K3MnGa2O10H4 (space group Cm, monoclinic) by r2SCAN => shear modulus G 10 GPa, Young's modulus (Y) 26 GPa
CrYSbO6 (space group Cc, monoclinic) by r²SCAN+U => shear modulus G 75 GPa, Young's modulus (Y) 196 GPa
SnSb3Te (space group R-3m, rhombohedral) by r²SCAN+rVV10 => shear modulus G 21 GPa, Young's modulus (Y) 52 GPa
Co2Ni (space group Cmcm) by r2SCAN => shear modulus G 109 GPa, Young's modulus (Y) 282 GPa
LiNbO3-type SnMnO3 by r2SCAN => shear modulus G 80 GPa, Young's modulus (Y) 209 GPa
Ta2IrBa2TlO9 (space group P-3m1, trigonal) by r2SCAN => shear modulus G 105 GPa, Young's modulus (Y) 266 GPa
BeNO3F (space group P212121, orthorhombic) by r²SCAN+rVV10 => shear modulus G 9 GPa, Young's modulus (Y) 22 GPa
RhMnGdSrO6 (space group Pc, monoclinic) by r²SCAN+U => shear modulus G 83 GPa, Young's modulus (Y) 215 GPa